initially bare NiAl(110), after adsorbing 8.7 N per nm², 0.92 nm² cell
functional: r²SCAN+rVV10
remark: a rebuilt layer, which a real surface needn't reach; from a provisional projection
back-bond strength as mean ICOHP before modification, Ni–Al bonds that stay intact at surface Ni bonding to 1 added N: -1.55 eV
mean ICOHP of the intact Ni–Al back bonds after modification, for surface Ni bonded to 1 added N: -1.41 eV

tetragonal (P42/nmc) HfO2 with V on 12.5% of the cation sites and N on 6.25% of the anion sites, stress-free, one quasi-random Hf28V4O60N4 cell
functional: HSE06 hybrid DFT
remark: not checked against measurements; the tetragonal cell is distorted, and is tetragonal only on average
shortest edge length of the pseudo-cubic unit cell: 5.036 Å
middle pseudocubic lattice parameter: 5.040 Å
longest pseudocubic lattice constant: 5.268 Å

unsupported (110) nanosheet comprising 8 cationic layers of m-HfO₂ (P21/c), 3 HCl adsorbed on each surface per 38 Å² cell
functional: one-shot HSE06 on r²SCAN+rVV10 orbitals and geometries
remark: not checked against measurements; sensitive to the arrangement of H; the k-mesh can miss a band edge
electron affinity from the bulk CBM, averaged over both surfaces: 3.79 eV

a-As₂Se₃, reaction As-Se + HCl → As-Cl + H-Se of one molecule with one As-Se bond, one bond chosen as representative, 2.41 Å long, coordination 3 Se at the attacked As and 2 As at the leaving Se, angle at that Se 93°
functional: r²SCAN+rVV10
remark: not checked against measurements; a learned potential made the glass
ΔE(free molecule + empty glass → pre-reaction complex): 0.96 eV

a Si vacancy near the interface of SiO2 on relaxed Si0.5Ge0.5(001), 0.8 Å into the Si0.5Ge0.5 from interface 2, at a site bonded to 1 Ge + 2 O + 1 Si
functional: HSE06 hybrid DFT
remark: one site in one model; the defect moves or rebonds away from this site; this method missed its lab check
ET,vert(-1→-2) − EV(Si₀.₅Ge₀.₅): 0.76 eV
structural relaxation energy after vertical charging, q = -1 to q = -2: 0.13 eV
ET,vert(-2→-1) − EV(Si₀.₅Ge₀.₅): 0.45 eV
structural relaxation energy after vertical charging, q = -2 to q = -1: 0.18 eV
mass-weighted distortion ΔQ (-1/-2): 3.9 amu^½ Å

clean Ni(111), ordered monolayer of the amine C18H39N (R-NH2 → RNH2*, R = octadecyl), coverage 5.5 molecules nm⁻², 2 per surface cell
functional: r²SCAN+rVV10 on rev-vdW-DF2 geometries
remark: not checked against measurements
average reaction energy per adsorbate (uncoated surface and gas as reference, negative = favourable): -2.32 eV
work function of the surface without the monolayer: 5.01 eV

adsorbed Cl atom on the Si-terminated Mo₃Si(110) surface precovered with 14.8 N atoms/nm², slab cell with a surface area of 1.35 nm²
functional: rev-vdW-DF2
remark: this method missed its lab check on clean surfaces; the surface itself rearranges; the layer rearranges into a lower form than its reference; the layer has a lower arrangement that the search missed; may include a further rebuilding of the surface
energy of adsorption (negative = exothermic): -3.99 eV

gas-phase protolysis ScCp2Cl + CH3OH → Sc(CH3O)CpCl + CpH
functional: ωB97M-V//ωB97X-D3(BJ)
ratio of the Eckart tunneling-corrected to the uncorrected rate constant for the highest TS at 100 °C: 0.74
ratio of the Eckart tunneling-corrected to the uncorrected rate constant for the highest TS at 200 °C: 0.77
ratio of the Eckart tunneling-corrected to the uncorrected rate constant for the highest TS at 300 °C: 0.79
ratio of the Eckart tunneling-corrected to the uncorrected rate constant for the highest TS at 400 °C: 0.80

bare anatase TiO2(101), surface Ti atom (bonded to 5 O, and to O of the adsorbate; 0.7 Å below the adsorbate-free surface's top heavy atom) beside intact adsorbed EtOH, coverage 0.86 per nm²
functional: r²SCAN ΔSCF on r²SCAN+rVV10 geometries
remark: its calibration, in a metal, may not carry over; less sure for a transition metal in a compound
Ti 2p3/2 binding energy (referenced to the vacuum level of the adsorbate-free surface, calibrated to one measured line): 463.44 eV

gas-phase reaction Al(C₂H₅)₃ + CH₃CH₂OH → Al(CH₃CH₂O)(C₂H₅)₂ + C₂H₆
functional: transition-state theory with Eckart tunneling on PW6B95-D3(BJ)//ωB97X-D3(BJ)
remark: the same calculation in ωB97M-V missed its lab check on rates; overstated, as the saddle lies below the reactants
common logarithm of the high-pressure limiting rate coefficient in cm³ molecule⁻¹ s⁻¹ at 100 °C: -12.2
common logarithm of the high-pressure limiting rate coefficient in cm³ molecule⁻¹ s⁻¹ at 200 °C: -12.8
common logarithm of the high-pressure limiting rate coefficient in cm³ molecule⁻¹ s⁻¹ at 300 °C: -13.2
common logarithm of the high-pressure limiting rate coefficient in cm³ molecule⁻¹ s⁻¹ at 400 °C: -13.5

encounter complex for gas-phase conversion of RuF₅ and Al(CH₃)₂Cl into RuClF₄ and Al(CH₃)₂F by ligand exchange, quartet electronic state
functional: ωB97M-V//ωB97X-D3(BJ)
remark: not checked against measurements
enthalpy at 298 K with respect to the infinitely separated reactants: -169.0 kJ mol⁻¹

free pair of neutral lutetium and rhenium atoms, CM-frame energies, classical scattering off the repulsive wall of the lowest electronic state found
functional: scalar-relativistic MP2
remark: not checked against measurements; less sure, as one determinant describes the pair poorly; far from CCSD(T), as second order isn't enough
momentum transfer cross-section σmt at a collision energy of 100 eV: 4.90 Å²
momentum transfer cross-section σmt at a collision energy of 300 eV: 3.38 Å²

amorphous In-Ga-Zn oxide (In:Ga:Zn = 1:3:6), O atom (of a hydroxyl; neighbours Ga at 1.93 Å (which has 4 O), Ga at 1.98 Å (4 O); H at 0.975 Å; 0.98 Å from the defect) at interstitial H (charge +1; as a hydroxyl; nearest metals Ga at 2.4 Å, Ga at 2.5 Å, Zn at 2.8 Å, In at 3.4 Å and Zn at 3.5 Å)
functional: r2SCAN meta-GGA
remark: not checked against measurements; a learned potential made the glass; without the cell's charged background, about 0.2 eV higher per unit of positive charge; with the core hole its sign may differ
initial-state contribution to the O 1s binding energy shift from the average over O atoms in the defect-free film: 1.71 eV
initial-state chemical shift of the O 1s XPS binding energy from the same atom's defect-free value: 1.97 eV

gaseous MoO2Cl(OH), name: chloro(hydroxo)dioxomolybdenum
functional: binary-encounter-Bethe (BEB) theory on Hartree-Fock orbitals with an ωB97M-V threshold
remark: not checked against measurements
Maxwellian EII rate coefficient at kT_e = 2 eV: 7.3e-17 m³/s
Maxwellian EII rate coefficient at kT_e = 3 eV: 9.2e-16 m³/s
Maxwellian EII rate coefficient at kT_e = 5 eV: 8.4e-15 m³/s

amorphous In-Ga mixed oxide with a molar In-to-Ga ratio of 1:1, O atom (neighbours In at 2.05 Å (which has 4 O), In at 2.19 Å (5 O), In at 2.22 Å (6 O)), defect-free, melt-quenched sample 6, broadened by 1 eV, energy scale aligned to the experimental peak of ZnO
functional: r²SCAN with half a core hole
remark: such values missed their lab check; a learned potential made the glass
O K-edge XANES onset energy at σ = 0.25 Mb: 530.88 eV
center of gravity of the O K-edge absorption from 528 to 548 eV: 538.16 eV
O K-edge NEXAFS peak position (1st of 4): 532.7 eV
O K-edge NEXAFS peak energy (2nd peak out of 4): 534.0 eV
O K-edge XAS peak energy E_peak (3rd of 4): 537.7 eV
4th peak energy in O K-XANES (of 4 peaks): 545.2 eV

copper in Fm3̄m, Co-S complex formed by replacing two Cu atoms with one Co and one S, separated by 3.59 Å, their lattice sites by 3.57 Å, 4 host atoms adjacent to both, 108-site supercell
functional: r2SCAN meta-GGA
shortest sulfur-copper distance: 2.56 Å
S off-site displacement: 0.01 Å

1 ML H on diamond(111) (one H per topmost C atom), reaction C-H* + ZnEt2 → C-ZnEt* + C2H6 (ligand exchange on a hydrogen-ended surface), in-plane supercell area 0.88 nm²
functional: RPBE//r²SCAN+rVV10
remark: not checked against measurements
transition-state energy relative to the adsorbed state: 3.11 eV
transition-state energy relative to the separated reactants: 3.40 eV
backward barrier from the adsorbed products: 2.97 eV
ΔE‡_overall, largest rise from any state to a subsequent one, desorption step included: 3.40 eV

(101)-oriented alpha-cristobalite SiO₂ with 4.9 Q3 Si-OH surface sites per nm², band of the O-H stretch of hydrogen-bonded OH bonded to Si (one mode per cell) at the reacting site before the step Hf-O-H* + Ti(OMe)4 → Hf-O-Ti(OMe)3* + MeOH (earlier: HfCl4 binds at O-H and loses Cl as HCl, then H2O replaces the grafted group's Cl with OH, releasing HCl (three times)), 1.6 nm² per periodic cell
functional: GGA-PBEsol
remark: such values missed their lab check in r2SCAN+rVV10
ν̃_harm: 3110 cm-1

diniobium nitride in P3̄1m, manganese-for-nitrogen substitution, most favorable crystallographically distinct site, rich conditions limited only by the pure elements or spontaneous vacancies, no other intermetallics or compounds included
functional: PBEsol on r²SCAN geometries
remark: not checked against measurements
heat of solution of bulk manganese at the Nb-rich limit: 3.37 eV
heat of solution of bulk manganese at the N-rich limit: 6.59 eV

disilicon dinitride oxide in Cmc2₁, copper-for-silicon substitution, total magnetic moment 3 μB for q = 0 and 2 μB for q = -1
functional: r2SCAN meta-GGA
remark: from an extrapolated curve; such barriers missed their lab check, and real ones can be far lower
ΔEb for hole capture, q = -1 (classical, from potential energy curves along the configuration coordinate): 0.08 eV

gas-phase reaction Hf(CH3O)(MeCp)2(CH3) + cyclo[OSiH2OSiH2OSiH2] → Hf(OSiH2OSiH2OSiH2CH3)(CH3O)(MeCp)2, second reactant: a molecular model of a siloxane ring of three Si; surface modeled: silica
functional: ωB97M-V//ωB97X-D3(BJ)
remark: not checked against measurements
ΔrH(298 K): -106.3 kJ mol⁻¹
ΔG of reaction at 100 °C and 1 bar: -42.2 kJ mol⁻¹
ΔG of reaction at 200 °C and 1 bar: -23.8 kJ mol⁻¹
ΔG of reaction at 300 °C and 1 bar: -5.5 kJ mol⁻¹
ΔG of reaction at 400 °C and 1 bar: 12.8 kJ mol⁻¹

hydrogen transfer from adsorbed HCHO to the N-terminated ε-TaN(101̄1) surface to form adsorbed HCO
functional: rev-vdW-DF2
remark: this method missed its lab check
forward barrier Ea,fwd, referenced to the adsorbed reactant: 0.63 eV
energy of the activated complex relative to the reactant in the gas phase: -2.57 eV

phosphosilicate glass (P/Si molar ratio 0.125, simulated as Si₃₂P₄O₇₄), reaction P-O + H2S → P-SH + H-O of one molecule with one P-O bond, one reaction site chosen for a low transition state: 1.58 Å bond, attacked P 4-fold coordinated by O, leaving O linked to 1 P and 1 Si at 143° from the bond
functional: rev-vdW-DF2 on r²SCAN+rVV10 geometries
remark: not checked against measurements; the glass is a bond-switching model
ΔE(free molecule + empty glass → pre-reaction complex): -0.39 eV

PF3 adsorbed on Rh(111) precovered with 6.0 P per nm², 1.01 nm² cell
functional: rev-vdW-DF2
shortest interfacial P–Rh bond, adsorbate P to surface Rh: 2.17 Å
fluorine–phosphorus bond length in the adsorbate: 1.58 Å